## Co (P63/mmc), pure shear stress on the (0001) plane in the [2-1-10] direction
GGA-PBEsol results
remark: past the first instability in PBEsol
total magnetization per 2-atom cell under 12.2% shear strain: 3.18 μB
total magnetization per 2-atom cell under 14% shear strain: 3.19 μB
total magnetization per 2-atom cell under 14.9% shear strain: 3.19 μB
total magnetization per 2-atom cell under 16.2% shear strain: 3.2 μB
total magnetization per 2-atom cell under 17.5% shear strain: 3.21 μB